| crystal | space group | method | result |
|---|---|---|---|
| beta-AlCaNaF₆ | - | r²SCAN | magnetic moment 0.00 μB per atom |
| NbS₂Br₂ | C2/m | HSE06 | computed band gap 2.34 eV |
| ordered Cd₀.₅Zn₀.₅F₂ | I4₁/amd | r²SCAN | formation energy -2.46 eV per atom |
| Pt5InP | P4/mmm | r²SCAN | density 16.87 g/cm³; energy above competing phases -26 meV/atom; cohesive energy 5.39 eV/atom; states at Fermi level 0.18 per eV per atom |